DFT results

1. a-InGaZnO4 at a low density of 4.75 g/cm³, O atom (bonded to 1 Ga and 2 Zn; 3.72 Å from the defect) at interstitial H (charge +1; as a hydroxyl; nearest metals Ga at 2.4 Å, Ga at 2.6 Å, Zn at 2.7 Å, Zn at 2.9 Å and In at 3.2 Å): HSE06 on r²SCAN geometries (remark: such values missed their lab check; a learned potential made the glass) ¹⁷O QCC (C_Q) 5.86 MHz